Calculated properties

r2SCAN predicts that Lu2ScTcC4 (space group Immm) has a ρ of 8.98 g/cm3, an E$_{coh}$ of 6.67 eV atom⁻¹ and a DOS at the Fermi level of 0.21 per eV per atom.
r2SCAN gives normal spinel Mg$_2$SnO$_4$ a ρ of 4.88 g/cm3, an energy above the convex hull of competing phases of 37 meV/atom and an E$_{coh}$ of 5.05 eV atom⁻¹. In experiments on it, the density is 4.74 g/cm³.
r2SCAN+U gives Ca7 Cr4 O24 P2 (space group #1) a ρ of 2.85 g/cm3 and an energy above the convex hull of competing phases of 67 meV/atom.
r2SCAN predicts that O4 Pt1 Sn1 (space group #113) has a ρ of 9.10 g/cm3, an energy above the convex hull of competing phases of 21 meV/atom and an E$_{coh}$ of 4.61 eV atom⁻¹.
r2SCAN+rVV10 predicts that Au1 Ba2 P1 (space group #141) has a ρ of 5.81 g/cm3, an energy above the convex hull of competing phases of 126 meV/atom and an E$_{coh}$ of 3.92 eV atom⁻¹.
r2SCAN+rVV10 gives La3 Mg2 P2 S2 (space group #166) a ρ of 4.64 g/cm3, an energy above the convex hull of competing phases of 36 meV/atom, an E$_{coh}$ of 5.02 eV atom⁻¹ and a DOS at the Fermi level of 0.43 per eV per atom.
r2SCAN predicts that Cd1 Mn3 S3 Se1 (space group #156) has a ρ of 4.05 g/cm3, an energy above the convex hull of competing phases of 35 meV/atom and an E$_{coh}$ of 3.76 eV atom⁻¹.
LAK predicts that As2 Gd2 O1 Zn1 (space group #166) has a ρ of 7.07 g/cm3.
r2SCAN predicts that InAlS2 (space group I-42d) has a ρ of 3.44 g/cm3, an energy above the convex hull of competing phases of 133 meV/atom and an E$_{coh}$ of 3.85 eV atom⁻¹.
r2SCAN predicts that SrCdO2 (space group Fd-3m) has a ρ of 6.48 g/cm3, an energy above the convex hull of competing phases of 29 meV/atom and an E$_{coh}$ of 4.22 eV atom⁻¹.
r2SCAN predicts that Ir1 Mn3 (space group #194) has a ρ of 10.49 g/cm3, an energy above the convex hull of competing phases of 28 meV/atom, an E$_{coh}$ of 4.54 eV atom⁻¹ and a DOS at the Fermi level of 0.51 per eV per atom. Measurements on Ir1 Mn3 (L12 (AuCu3 type), Pm-3m) find a density of 11070 kg/m³.
r2SCAN predicts that Ba1 K1 Nb1 O6 Ti1 (space group #6) has a ρ of 5.28 g/cm3, an energy above the convex hull of competing phases of 3 meV/atom and an E$_{coh}$ of 6.20 eV atom⁻¹.
r2SCAN gives MgV2N3 (space group R-3m) a ρ of 5.27 g/cm3, an energy above the convex hull of competing phases of 60 meV/atom, an E$_{coh}$ of 5.43 eV atom⁻¹ and a DOS at the Fermi level of 0.27 per eV per atom.
OFR2 gives Co1 Ni3 (space group #194) a ρ of 9.34 g/cm3 and a DOS at the Fermi level of 1.51 per eV per atom.
r2SCAN gives B3 Be1 Ru1 Tc1 Y2 (space group #7) a ρ of 6.70 g/cm3, an energy above the convex hull of competing phases of 38 meV/atom, an E$_{coh}$ of 5.93 eV atom⁻¹ and a DOS at the Fermi level of 0.08 per eV per atom.
r2SCAN gives Pd1 Pt2 Zr1 (space group #123) a ρ of 15.05 g/cm3, an energy above the convex hull of competing phases of -2 meV/atom and a DOS at the Fermi level of 0.13 per eV per atom.